According to HSEsol, a free-standing 2D crystal of monoclinic InSbSTe2 (Pm) (2 ML) has a calculated energy gap of 0.41 eV.

At the HSE06 level, the (11-20) surface of TiTa6Nb2 (P-3m1) (9.2 Å film) shows a calculated energy gap of 0.00 eV.